DFT results

crystal, symmetry, system, functional, remark, result
diamond cubic silicon, Fd-3m, "Al–O complex (Al_Si–O_i), charge -1, atom: Al with 1 O at 1.69 Å and 3 Si at 2.40 Å, part of the defect", PBEsol ΔSCF on r2SCAN geometries, "such values missed their lab check, which had only other elements; one k-point can split like atoms by about 0.3 eV", ΔE_B(Al 2p) relative to Al_Si (q = -1) 0.08 eV
bare TiN(100), -, "F atom (bonded to C; one of 4 alike) of intact adsorbed hexafluorobutadiene, coverage 0.86 per nm²", r2SCAN+rVV10, "partly dissociated, with a bond stretched by over 18%; at best metastable, as a reacted form is lower", length of the F–C bond 1.37 Å; height relative to the topmost heavy atom of the surface before adsorption 2.6 Å
gaseous Ga(iPr)3, -, name: triisopropylgallium, ωB97M-V without VV10//ωB97X-D3(BJ), not checked against measurements, static isotropic electronic polarizability α_iso 21.1 Å³
clean (0001) face of Al2O3 in the alpha phase, -, "surface Al atom (bonded to 3 O, and to C of the adsorbate; 0.4 Å above the adsorbate-free surface's top heavy atom) beside intact adsorbed ZnEt2, coverage 0.73 × 10¹⁴ cm⁻²", r2SCAN ΔSCF on r2SCAN+rVV10 geometries, "its lab check passed, but had no case like this; at best metastable, as a reacted form is lower", "Al 2p3/2 binding energy shift relative to the substrate peak -0.11 eV; Al 2p3/2 core-level shift excluding final-state screening, relative to the same line of the substrate -0.29 eV; Al 2p3/2 XPS shift due to final-state effects, measured from the substrate's own peak 0.18 eV"
β-gallium oxide, -, "W dopant on a Ga site, Wyckoff letter i, multiplicity 4, bonded to 6 O, mean bond length 2.00 Å", r2SCAN, -, Bader charge of the W atom in charge state +3 3.20 e; Bader charge of the W atom in charge state +2 2.85 e; Bader charge of the W atom in charge state +1 2.46 e; Bader charge of the W atom in charge state 0 2.00 e
gaseous ReO2(NMe2), -, name: (dimethylamido)dioxorhenium, B2GP-PLYP-D3(BJ)//ωB97X-D3(BJ), not checked against measurements; spin-contaminated, vertical IP 8.46 eV
bixbyite indium oxide, -, "Nb dopant on an In site, substitutional on Wyckoff letter d (multiplicity 24), surrounded by 6 oxygen atoms averaging 2.19 Å away", r2SCAN with HSE06 band edges, a further charge may be stable, highest stable charge q 2 e; lowest stable charge state 0.00 e
LiIrGa2, Fm-3m, "(001) top surface, current in that plane and perpendicular to [110], single crystal with fully diffuse surfaces", r2SCAN + a Boltzmann size-effect model, not checked against measurements; its bulk resistivity comes from a calculation that missed its lab check, resistivity of a 5 nm wide square wire at 295 K 33.6 uOhm cm; resistivity of a 10 nm wide square wire at 295 K 25.3 uOhm cm; resistivity of a 20 nm wide square wire at 295 K 21.2 uOhm cm
gas-phase dissociative ionization e⁻ + Zn(OtBu) → Zn + OtBu⁺ (rearranged) + 2 e⁻, -, -, B2GP-PLYP-D3(BJ)//ωB97X-D3(BJ), not checked against measurements, thermodynamic threshold energy at 0 K 7.18 eV
IrAl, Pm-3m, "interstitial Cl, under 1 bar each of HCl and H2, if no compound forms", r2SCAN, "not checked against measurements; the real crystal is probably full of vacancies, unlike this ideal one; the small cell strains the interstitial, raising its energy", log₁₀ solubility of Cl (Cl/host atomic ratio) at 100 °C -133.5; log₁₀ solubility of Cl (Cl/host atomic ratio) at 400 °C -76.2; log₁₀ solubility of Cl (Cl/host atomic ratio) at 800 °C -49.5
gas-phase dissociation c-C4H2F4⁺ (rearranged) → C4HF4 (SMILES FC1(F)[C]=CC1(F)F) + H⁺, -, "parent molecule: 3,3,4,4-tetrafluorocyclobutene", ωB97M-V//ωB97X-D3(BJ), not checked against measurements, 0 K dissociation energy 8.05 eV
vapor-phase MgI(OH) splitting into neutral MgI and OH fragments, -, -, r2SCAN-D4//ωB97X-D3(BJ), not checked against measurements, bond dissociation energy (BDE) at 0 K 4.42 eV